DFT results

Formula & Symmetry & Functional & Volume per atom [Å^3/atom] \\
\hline
Rh$_{3}$Te$_{4}$ & C2/m & r2SCAN & 22.2 \\